Relaxed structures from a DFT study of these cases:
- the sublimation In2(C2H6NO)2(Et)4(s) → In2(C2H6NO)2(Et)4(g) (C2H6NO has SMILES NCC[O-]); molecular crystal, hypothetical packing copied from the Al analogue
- the sublimation 1/2 In2(C2H6NO)2(Et)4(s) → InC6H16NO(g) (C2H6NO has SMILES NCC[O-]); molecular crystal, hypothetical packing copied from the Al analogue
- gaseous In2(C2H6NO)2(Et)4 in the saturated vapor over solid In2(C2H6NO)2(Et)4 (C2H6NO has SMILES NCC[O-]); molecular crystal, hypothetical packing copied from the Al analogue
- gaseous InC6H16NO in the saturated vapor over solid In2(C2H6NO)2(Et)4 (C2H6NO has SMILES NCC[O-]); molecular crystal, hypothetical packing copied from the Al analogue
- gaseous In2(C2H6NO)2(Et)4 (C2H6NO has SMILES NCC[O-]); hypothetical packing copied from the Al analogue
- gaseous InC6H16NO, the monomer of In2(C2H6NO)2(Et)4 (C2H6NO has SMILES NCC[O-]); hypothetical packing copied from the Al analogue

They can include metastable forms, forms that only their symmetry keeps from distorting, and reference structures, such as a clean host or a free molecule. Many lattices were held, and may come from another functional.

The crystal (InC6H16NO), relaxed in rev-vdW-DF2 with the lattice free:
{"group": "P2_1/c", "cell": {"a": 6.855, "b": 10.194, "c": 14.654, "beta": 116.87}, "sites": [["C", "4e", 0.0056, 0.0204, 0.7235], ["C", "4e", 0.0095, 0.1152, 0.8052], ["C", "4e", 0.3263, 0.7121, 0.5429], ["C", "4e", 0.3306, 0.1281, 0.1055], ["C", "4e", 0.3598, 0.223, 0.61], ["C", "4e", 0.3621, 0.6468, 0.082], ["H", "4e", 0.0271, 0.5667, 0.6366], ["H", "4e", 0.1122, 0.6945, 0.7273], ["H", "4e", 0.1261, 0.5592, 0.2574], ["H", "4e", 0.1275, 0.6215, 0.4039], ["H", "4e", 0.1558, 0.0272, 0.3177], ["H", "4e", 0.1694, 0.164, 0.847], ["H", "4e", 0.1803, 0.0983, 0.0375], ["H", "4e", 0.2356, 0.6591, 0.5772], ["H", "4e", 0.2851, 0.7383, 0.3956], ["H", "4e", 0.3179, 0.0898, 0.1731], ["H", "4e", 0.3736, 0.1861, 0.5423], ["H", "4e", 0.4554, 0.6488, 0.1666], ["H", "4e", 0.4663, 0.5945, 0.053], ["H", "4e", 0.4674, 0.0745, 0.1016], ["H", "4e", 0.485, 0.662, 0.5662], ["H", "4e", 0.4907, 0.6929, 0.8215], ["In", "4e", 0.0862, 0.1084, 0.6081], ["N", "4e", 0.191, 0.7124, 0.4309], ["O", "4e", 0.1595, 0.5838, 0.0508]]}

A free molecule (12 C, 32 H, 2 In, 2 N and 2 O atoms), relaxed in rev-vdW-DF2:
50
pbc="F F F"
H -3.598 -2.798 2.88
H -3.872 -1.046 2.898
H -2.484 -1.731 3.749
H -1.014 3.977 3.157
H 0.115 2.623 3.319
H -1.568 2.448 3.861
H 3.598 2.798 -2.88
H 3.872 1.046 -2.898
H 2.484 1.731 -3.749
H 1.014 -3.977 -3.157
H -0.115 -2.623 -3.319
H 1.568 -2.448 -3.861
H 2.824 -0.844 1.566
H 1.48 -1.975 1.884
H -2.824 0.844 -1.566
H -1.48 1.975 -1.884
H 1.876 0.781 3.178
H 2.217 -0.795 3.957
H -1.876 -0.781 -3.178
H -2.217 0.795 -3.957
H -2.875 -1.741 0.662
H -1.494 -2.467 1.485
H -0.67 2.817 0.91
H -2.352 2.671 1.437
H 2.875 1.741 -0.662
H 1.494 2.467 -1.485
H 0.67 -2.817 -0.91
H 2.352 -2.671 -1.437
H -0.142 -1.261 3.857
H -0.069 0.307 4.368
H 0.142 1.261 -3.857
H 0.069 -0.307 -4.368
O 0.965 -0.205 0.896
O -0.965 0.205 -0.896
C -3.089 -1.819 2.831
C -0.929 2.879 3.072
C 3.089 1.819 -2.831
C 0.929 -2.879 -3.072
C 1.749 -0.892 1.835
C -1.749 0.892 -1.835
C 1.571 -0.277 3.222
C -1.571 0.277 -3.222
C -2.246 -1.661 1.563
C -1.32 2.373 1.682
C 2.246 1.661 -1.563
C 1.32 -2.373 -1.682
N 0.14 -0.315 3.586
N -0.14 0.315 -3.586
In -1.132 0.213 1.372
In 1.132 -0.213 -1.372

A free molecule (12 C, 32 H, 2 In, 2 N and 2 O atoms), relaxed in rev-vdW-DF2:
50
pbc="F F F"
H 3.535 1.271 2.76
H 2.936 0.315 1.385
H 2.688 -0.263 3.043
H -3.937 -1.766 1.975
H -3.26 -0.762 0.673
H -3.617 -0.046 2.253
H -2.662 -3.142 -2.072
H -0.924 -3.29 -1.769
H -1.921 -2.306 -0.691
H 3.101 2.764 -1.732
H 1.884 2.269 -0.533
H 3.105 1.115 -1.072
H -1.855 2.586 -1.34
H -0.538 3.074 -0.24
H 2.019 -2.228 1.104
H 0.799 -3 0.053
H -3.287 1.983 0.585
H -2.772 3.696 0.665
H 3.272 -1.425 -0.861
H 3.08 -3.204 -0.904
H 1.406 2.304 1.861
H 1.107 1.674 3.488
H -1.457 -2.226 1.78
H -1.779 -1.422 3.322
H -1.325 -1.641 -3.667
H -2.389 -0.688 -2.623
H 0.887 2.308 -2.889
H 2.086 1.124 -3.415
H -1.192 3.059 2.356
H -2.554 2.229 2.772
H 1.358 -2.89 -2.559
H 2.554 -1.856 -3.03
O -0.968 1.027 -0.292
O 0.812 -0.911 0.043
C 2.698 0.64 2.41
C -3.224 -0.95 1.758
C -1.768 -2.58 -1.746
C 2.448 1.93 -1.417
C -1.392 2.364 -0.357
C 1.497 -2.133 0.13
C -2.423 2.648 0.735
C 2.541 -2.24 -0.981
C 1.356 1.375 2.456
C -1.805 -1.281 2.229
C -1.507 -1.349 -2.619
C 1.512 1.47 -2.539
N -1.836 2.324 2.052
N 1.879 -2.051 -2.288
In -0.331 0.231 1.649
In 0.163 -0.131 -1.901

A free molecule (6 C, 16 H, 1 In, 1 N and 1 O atoms), relaxed in rev-vdW-DF2:
25
pbc="F F F"
H 2.064 0.803 3.676
H 0.962 1.926 2.859
H 2.203 1.07 1.932
H -2.992 1.798 -2.224
H -2.336 0.148 -2.087
H -1.241 1.536 -2.226
H 0.216 -3.154 -1.509
H 1.122 -2.568 -0.089
H 0.287 -0.883 -2.516
H 1.939 -1.505 -2.191
H -0.221 -0.276 3.341
H 1.012 -1.156 2.433
H -3.133 1.02 0.183
H -1.983 2.357 0.071
H 2.071 -0.059 -0.323
H 1.333 0.887 -1.451
O -0.841 -1.853 -0.303
C 1.475 0.957 2.755
C -2.186 1.192 -1.772
C 0.368 -2.265 -0.862
C 0.998 -1.163 -1.724
C 0.489 -0.188 2.504
C -2.163 1.318 -0.247
N 1.217 0.047 -0.88
In -0.662 0.01 0.65

A free molecule (6 C, 16 H, 1 In, 1 N and 1 O atoms), relaxed in rev-vdW-DF2:
25
pbc="F F F"
H -2.722 2.841 -1.579
H -1.969 1.29 -1.976
H -0.953 2.661 -1.507
H 1.1 -2.373 1.731
H 1.911 -1.973 3.253
H 2.331 -1.096 1.764
H 2.371 0.297 -2.061
H 0.674 0.763 -2.345
H 1.652 -1.715 -0.818
H 0.947 -1.696 -2.469
H -2.939 1.187 0.377
H -2.013 2.617 0.833
H 0.817 0.31 3.271
H -0.434 -0.932 3.171
H -1.132 -1.044 -1.517
H -0.594 -2.212 -0.487
O 1.363 0.922 -0.371
C -1.906 2.154 -1.293
C 1.495 -1.534 2.33
C 1.359 0.274 -1.605
C 0.944 -1.197 -1.483
C -2.002 1.732 0.176
C 0.416 -0.49 2.628
N -0.398 -1.272 -0.838
In -0.318 0.488 0.816
